First-principles data

* LaBiSnS<sub>5</sub> in Pnma: r2SCAN+rVV10 cell volume per atom 25.5 Å3/atom
* Nd<sub>2</sub>InGe<sub>2</sub> in P4/mbm: r2SCAN (remark: 4f moments left out) total magnetic moment per atom 0.00 Bohr magnetons per atom